Simulation summary

Calculations on Al3Ni (space group Pnma) with PBEsol (remark: not checked against measurements) yield a ħ²ω_p² (Drude, E ∥ a) of 21.5 eV², a square of the intraband plasma energy along the b axis of 29.6 eV² and a (ħω_p,c)² of 22.3 eV².